Computed values

Task: estimate the r2SCAN result for thallium(III) oxide (space group #148).
Answer: computed E_gap 0.00 eV
As measured, Tl2O3 (Ia-3) has a band gap of 1.4 eV.

Task: estimate the r2SCAN+rVV10 result for vanadium antimonide (space group #63).
Answer: computed E_gap 0.00 eV

Task: estimate the r2SCAN+U result for FeHfNiO5 (space group #7).
Answer: computed E_gap 0.26 eV

Task: estimate the HSE06 result for CuZn2AlTe4 (space group I-42m).
Answer: computed E_gap 2.26 eV

Q: What does r2SCAN give for CFe6 (space group #164)?
A: The computed E_gap is 0.00 eV.

Task: estimate the r2SCAN result for C2Pb7 (space group #51).
Answer: computed E_gap 0.00 eV

Q: What does r2SCAN give for La2AlWN5 (space group P21/c)?
A: The computed E_gap is 2.83 eV.

Q: What does r2SCAN give for Be3SiS5 (space group P63mc)?
A: The computed E_gap is 2.44 eV.